CH3Cl* ⟶ CH3* + Cl* at the Si-terminated (011) facet of IrSi (lattice constants b < a < c); rev-vdW-DF2; C-Cl distance in the transition state (breaking bond): 2.36 Å; magnitude of the transition state's imaginary frequency (rigid slab): 359 cm-1; net Bader charge on the adsorbate in the transition state: -0.34 e; zero-point correction to the forward barrier: -0.08 eV
dissociation of adsorbed CH3Cl into adsorbed CH3 and Cl on Mo(110); rev-vdW-DF2; C-Cl distance in the transition state (breaking bond): 2.36 Å; magnitude of the transition state's imaginary frequency (rigid slab): 150 cm-1; net Bader charge on the adsorbate in the transition state: -0.48 e; zero-point correction to the forward barrier: -0.09 eV
surface reaction CH3Cl_ads → CH3_ads + Cl_ads on RhAl(110), Al/Rh termination; rev-vdW-DF2; C-Cl distance in the transition state (breaking bond): 2.48 Å; magnitude of the transition state's imaginary frequency (rigid slab): 226 cm-1; net Bader charge on the adsorbate in the transition state: -0.47 e; zero-point correction to the forward barrier: -0.12 eV
surface reaction CH3Cl_ads → CH3_ads + Cl_ads on NiSi(111), Ni/Si termination; rev-vdW-DF2; C-Cl distance in the transition state (breaking bond): 2.39 Å; magnitude of the transition state's imaginary frequency (rigid slab): 260 cm-1; net Bader charge on the adsorbate in the transition state: -0.46 e; zero-point correction to the forward barrier: -0.10 eV
elementary step CH3Cl* → CH3* + Cl* on the N-terminated (10-11) surface of ε-phase TaN; rev-vdW-DF2; C-Cl distance in the transition state (breaking bond): 2.44 Å; magnitude of the transition state's imaginary frequency (rigid slab): 229 cm-1; net Bader charge on the adsorbate in the transition state: -0.48 e; zero-point correction to the forward barrier: -0.11 eV
CH3Cl_ads → CH3_ads + Cl_ads on aluminum-terminated theta-phase CuAl2(001); rev-vdW-DF2; C-Cl distance in the transition state (breaking bond): 2.39 Å; magnitude of the transition state's imaginary frequency (rigid slab): 264 cm-1; net Bader charge on the adsorbate in the transition state: -0.59 e; zero-point correction to the forward barrier: -0.11 eV
dissociation of adsorbed CH3Cl into adsorbed CH3 and Cl on Ni(111); rev-vdW-DF2; C-Cl distance in the transition state (breaking bond): 2.56 Å; magnitude of the transition state's imaginary frequency (rigid slab): 156 cm-1; net Bader charge on the adsorbate in the transition state: -0.32 e; zero-point correction to the forward barrier: -0.13 eV
surface decomposition of CH3Cl* to CH3* + Cl* on the Si termination of Mo3Si(110); rev-vdW-DF2; C-Cl distance in the transition state (breaking bond): 2.37 Å; magnitude of the transition state's imaginary frequency (rigid slab): 447 cm-1; net Bader charge on the adsorbate in the transition state: -0.31 e; zero-point correction to the forward barrier: -0.07 eV